Calculated properties

| formula | symmetry | functional | remark | ΔEf [eV atom⁻¹] |
|---|---|---|---|---|
| TaNi | P4/nmm | DFT-r2SCAN | - | -0.2 |
| TcP3 (technetium phosphide) | Pnma, orthorhombic | DFT (LDA) | doubtful: it includes the strain energy of another functional's geometry | -0.5 |
| intermetallic BaCaSn | Pnma, orthorhombic | DFT-PBEsol | - | -0.7 |
| Ru8SiGe3 | Pm, monoclinic | DFT-r2SCAN | - | -0.2 |
| intermetallic Mg3Pd5AuZn3 | Imm2, orthorhombic | optB88-vdW | doubtful: it includes the strain energy of another functional's geometry | -0.6 |
| GeSb3 | R-3m, rhombohedral | DFT-HSE06 | - | 0.1 |
| MoVTe4 (molybdenum vanadium telluride) | Cm, monoclinic | mBEEF | doubtful: it includes the strain energy of another functional's geometry | -0.3 |
| intermetallic MgScHfFe | P4mm, tetragonal | DFT-HSE06 | doubtful: it includes the strain energy of another functional's geometry | 0.1 |
| Hf2PtS6 | C2/m | DFT (LDA) | doubtful: it includes the strain energy of another functional's geometry | -1.3 |
| intermetallic MgNb2Rh3 | P4/mmm, tetragonal | DFT-r2SCAN | - | -0.5 |
| intermetallic La4YGa5 | P4/mmm, tetragonal | DFT-HSE06 | doubtful: it includes the strain energy of another functional's geometry | -0.6 |
| La3Al2Ga2 | Immm | DFT-HSE06 | - | -0.6 |